First-principles data

Q: What does harmonic transition-state theory on optB88-vdW//rev-vdW-DF2 give for the reaction Hf(N(CH3)2)3N* → Hf(N(CH3)2)3* + N* on Hf/N-terminated HfN(100) (remark: the same calculation in rev-vdW-DF2 missed its lab check on barriers; the program warned about an electronic state)?
A: The log10 k<sub>fwd</sub> (s⁻¹) at 200 °C is -18.6, the log10 k<sub>fwd</sub> (s⁻¹) at 300 °C is -13.2, the log10 k<sub>fwd</sub> (s⁻¹) at 400 °C is -9.4 and the log10 of the reverse rate constant in s⁻¹ at 300 °C, per site at unit coverages is 9.4.

Task: estimate the ωB97X-D3(BJ) result for gaseous Si(CH3)2(N(CH3)2)2.
Answer: molecular dipole moment 0.10 D